{"formula": "α-cristobalite SiO2(101) with 4.9 single silanols per nm²", "case": "reaction O-Zr(MeCp)2(OMe)* + NH3 → O-Zr(MeCp)2(NH2)* + MeOH (co-reactant's ligand exchange; following O-H* + Zr(MeCp)2Me(OMe) → O-Zr(MeCp)2(OMe)* + CH4; the grafted Zr is bonded to one O of the surface), 1.63 nm² cell", "xc": "transition-state theory on rev-vdW-DF2//r2SCAN+rVV10", "remark": "r2SCAN+rVV10 missed its lab check on barriers; the products lie above the transition state", "log10 of the rate constant of crossing the barrier in s⁻¹ (from the adsorbed state, 300 °C)": 6.5, "log10 of the rate constant of crossing the barrier in s⁻¹ (from the adsorbed state, 400 °C)": 7.4}